First-principles data

Q: What does r2SCAN give for perovskite EuRhO3?
A: The shortest Rh–O bond length is 2.03 Å and the shortest Eu–O bond length is 2.30 Å.

Q: What does r2SCAN give for La2Ge3Si in Imm2, no. 44?
A: The shortest Ge–Si bond length is 2.44 Å, the minimum Ge–Ge interatomic distance is 2.56 Å and the shortest La–Ge bond length is 3.27 Å.

Q: What does r2SCAN+U give for Cs2TlNpBr6 in Pmmn, no. 59?
A: The shortest Np–Br bond length is 2.88 Å, the shortest Tl–Br bond length is 3.24 Å and the shortest Cs–Br bond length is 3.69 Å.

Q: What does r2SCAN+rVV10 give for C19H17NS in P-1?
A: The shortest C–H bond length is 1.08 Å, the shortest C–N bond length is 1.33 Å, the shortest H–S bond length is 1.35 Å and the minimum C–C interatomic distance is 1.39 Å.

Task: estimate the r2SCAN result for Zr3TcZn2 in P4/mmm, no. 123.
Answer: shortest Zr–Tc bond length 2.83 Å and shortest Zr–Zn bond length 2.88 Å

Task: estimate the r2SCAN result for UNpFeIr in F-43m, no. 216.
Answer: shortest Fe–Ir bond length 2.80 Å, shortest Np–Fe bond length 2.80 Å and shortest U–Np bond length 2.80 Å

Task: estimate the r2SCAN result for CsPm(SeO4)2 in P-3.
Answer: shortest Se–O bond length 1.62 Å, shortest Pm–O bond length 2.33 Å and shortest Cs–O bond length 3.32 Å

Task: estimate the r2SCAN result for ThRhSi3 in I4mm, no. 107.
Answer: shortest Rh–Si bond length 2.37 Å and shortest Th–Si bond length 3.12 Å

Task: estimate the r2SCAN result for MgNi5P2 in Immm.
Answer: shortest Ni–P bond length 2.14 Å and shortest Mg–P bond length 2.81 Å

Task: estimate the r2SCAN result for TbY3V4O16 in C222, no. 21.
Answer: shortest V–O bond length 1.71 Å, shortest Y–O bond length 2.30 Å and shortest Tb–O bond length 2.31 Å

Task: estimate the r2SCAN+rVV10 result for C24H38N2O4 in P-1, no. 2.
Answer: shortest H–N bond length 1.04 Å, shortest C–H bond length 1.08 Å, shortest C–O bond length 1.26 Å and minimum C–C interatomic distance 1.37 Å

Task: estimate the r2SCAN+rVV10 result for Cs2(O2)Br in C2/m.
Answer: minimum O–O interatomic distance 1.33 Å, shortest Cs–O bond length 3.05 Å and shortest Cs–Br bond length 3.57 Å